* Nb2CaPbO6 (#123): DFT-LDA (remark: doubtful: it includes the strain energy of another functional's geometry) E_f -2.77 eV atom⁻¹
* Li2CdSnGe2 (R3m): MACE-MPA-0 (machine-learned potential) E_f -0.19 eV atom⁻¹
* FeRu3Zn2Pb2 (I4mm): MACE-MPA-0 (machine-learned potential) E_f 0.35 eV atom⁻¹
* Co3TaNb2 (#8): DFT-LDA (remark: doubtful: it includes the strain energy of another functional's geometry) E_f -0.07 eV atom⁻¹
* PdIr3GeSi3 (#6): DFT (PBEsol) E_f -0.66 eV atom⁻¹
* TiZr3S4Se4 (#156): PET-MAD-S 1.6+D3(BJ) (machine-learned potential) E_f -1.64 eV atom⁻¹
* TiZrHf2O8 (#65): WC (remark: doubtful: it includes the strain energy of another functional's geometry) E_f -3.38 eV atom⁻¹
* Lu2ScTl9 (P-3m1): DFT (PBEsol) (remark: doubtful: it includes the strain energy of another functional's geometry) E_f -0.18 eV atom⁻¹